DFT results

- decomposition of adsorbed SiH(CH3)3 to adsorbed SiH(CH3)2 and adsorbed CH3 on Ir(111) with 7.8 preadsorbed Si atoms per nm², lateral cell area: 1.03 nm²: harmonic transition-state theory on r2SCAN+rVV10//rev-vdW-DF2 (remark: the same calculation in rev-vdW-DF2 missed its lab check on clean surfaces' barriers; may be too fast, as any rise to the separated fragments isn't counted) log₁₀ of the forward rate constant kf (s⁻¹) at 200 °C 0.8, log₁₀ of the forward rate constant kf (s⁻¹) at 300 °C 2.7, log₁₀ of the forward rate constant kf (s⁻¹) at 400 °C 4.1, log10 of the probability of reaction per surface impingement from the gas at 300 °C -9.2
- Ru(0001), with a full layer of H in fcc hollows, surface Ru atom (bonded to H and 12 Ru; 2.1 Å below the adsorbate-free surface's top heavy atom; one of 3 alike) beside intact adsorbed SiH3(NEt2), coverage 0.99 per nm²: PBEsol ΔSCF on r2SCAN+rVV10 geometries (remark: its lab check passed, but had no case like this) Ru 3d5/2 binding energy (referenced to the Fermi level, calibrated to one measured line) 280.04 eV, binding energy offset of the ruthenium 3d5/2 photoemission peak from the substrate's own peak 0.05 eV